Computed values

| crystal | symmetry | method | theoretical band gap Eg [eV] |
|---|---|---|---|
| ordered WSe0.5S1.5 | Cm | HSE06@PBE | 1.34 |